Simulation summary

| crystal | space group | system | functional | work function [eV] |
|---|---|---|---|---|
| Bi4Sc2In6Ga4O21 | Cm | (010) surface | DFT (r2SCAN) | 3.86 |
| orthorhombic Pt3Al4Si4(041) surface | Ibam | - | DFT (r2SCAN) | 4.82 |
| monoclinic Li6Pd5As(001) surface | C2/m | - | DFT (r2SCAN) | 1.95 |
| tetragonal TaNbNi8(110) surface | P4/m | no spin | DFT (r2SCAN) | 4.47 |
| orthorhombic YGe3(130) surface | Cmcm | - | DFT-LDA | 4.22 |
| monoclinic Pr2BC2(013) surface | C2/m | - | DFT (r2SCAN) | 3.29 |
| hexagonal Sc2SeS(10-10) surface | P6_3/mmc | - | DFT (r2SCAN) | 3.17 |
| triclinic Ca6Ta7N14(3-11) surface | P-1 | - | DFT (r2SCAN) | 2.04 |